* otherwise passivated Si(001)-(2×1):H surface, reaction Ga(CH3)2* + H* → GaCH3* + CH4(g) (elimination from an adsorbed fragment; the group's CH3 leaves with the other site's H, and its Ga atom bonds to that site) at neighbouring atoms of two dimers in one row (Si-Ga(CH3)2 and Si-H), calculated in a cell of 2.36 square nanometers: HSE06-D3(BJ)//r2SCAN+rVV10 (remark: not checked against measurements) ΔE_rxn (to separated products) 0.44 eV, E_adsorbed products − E_reactants, before desorption 0.29 eV, ΔE for desorption of the volatile product 0.15 eV
* wurtzite zinc oxide [P63mc, no. 186], vacancy–sulfur complex (V_O–S_O), charge +1, spin 1/2, about Cs symmetry, nucleus: S with 4 Zn at 2.24 to 2.30 Å, part of the defect, 2.24 Å from the atom with the most spin: HSE06 (remark: this charge is never the stable one; the isotropic part lacks core polarization) isotropic component of the sulfur-33 hyperfine interaction 19.3 MHz, b(³³S) [A∥ = a + 2b] 4.97 MHz
* AlClF* → AlF* + Cl* on the Al-terminated D0₂₃ ZrAl3(110) surface: rev-vdW-DF2 (remark: this method missed its lab check) barrier height from the adsorbed reactant to the transition state 0.37 eV
* C2H4-adsorbed hydroxylated m-HfO2 (001) surface, 7.6 bridging OH groups/nm², coverage 0.95 × 10¹⁴ cm⁻², molecular state: r2SCAN+rVV10 shortest nonbonded C···Hf distance between adsorbate C and surface Hf 3.48 Å, maximum adsorption-induced C–C bond length change 0.004 Å, largest change in C-H bond length on adsorption 0.003 Å
* amorphous ternary oxide containing indium and gallium in a mole ratio of 1 to 1, O atom (bonded to 2 In and 2 Ga; to 2 In and 1 Ga without the defect; 3.67 Å from the defect) at interstitial H (charge -1; as H on metal; nearest metals In at 1.8 Å, In at 2.2 Å, In at 2.5 Å, Ga at 3.0 Å and Ga at 3.2 Å): HSE06 on r2SCAN geometries (remark: such values missed their lab check; a learned potential made the glass; usually not the lowest form at this charge) ¹⁷O C_Q 3.22 MHz
* amorphous In-Ga-Zn oxide (In:Ga:Zn = 1:2:1), O atom (bonded to 3 In; 3.08 Å from the defect) at an O vacancy (charge 0; the missing O was bonded to 2 In, 1 Ga and 1 Zn; nearest metals Zn at 1.7 Å, In at 2.1 Å, In at 2.1 Å, Ga at 2.5 Å and In at 3.3 Å): LAK on r2SCAN geometries (remark: such values missed their lab check; a learned potential made the glass) ¹⁷O C_Q 4.84 MHz
* Al7 Ga1 N8 [Cm, no. 8], rhenium-on-gallium substitution, atomically ordered alloy: r2SCAN d_min(Re–N), q = +4 1.84 Å, off-center distance of the Re dopant, charge state +4 0.04 Å, d_min(Re–N), q = +3 1.88 Å, off-center distance of the Re dopant, charge state +3 0.07 Å, d_min(Re–N), q = +2 1.94 Å, off-center distance of the Re dopant, charge state +2 0.10 Å
* gaseous VBr, name: vanadium monobromide: binary-encounter-Bethe (BEB) theory on Hartree-Fock orbitals with an ωB97M-V threshold (remark: not checked against measurements; its ionization threshold is unsure) total ionisation cross section σ_ion for 8 eV electrons 0.194 Å², total ionisation cross section σ_ion for 10 eV electrons 0.927 Å², total ionisation cross section σ_ion for 12 eV electrons 2.10 Å², total ionisation cross section σ_ion for 15 eV electrons 4.05 Å², total ionisation cross section σ_ion for 20 eV electrons 6.35 Å², total ionisation cross section σ_ion for 30 eV electrons 8.68 Å²